1. BaAl4O7 in C2/c, +1.2% [001] uniaxial strain: HSE computed band gap 5.50 eV
2. Ga4SeS3 in Cm: r²SCAN+D3(BJ) (remark: doubtful: it includes the strain energy of another functional's geometry) energy of formation -0.79 eV per atom
3. Mo2STe3 in P3m1, P3m1 order with 18% unlike pairs: rev-vdW-DF2 volume 23.4 Å³ per atom
4. Mg3HfTi2Ag6 in Cmmm, -1% [100] uniaxial strain: r²SCAN density of states within about 0.4 eV of the Fermi level 0.562 states/eV per atom, spin polarisation near the Fermi level 19.51 %, largest spin moment on one atom 1.135 μB, energy relative to the unstrained cell 0.343 meV/atom, uniaxial stress, positive in tension -0.595 GPa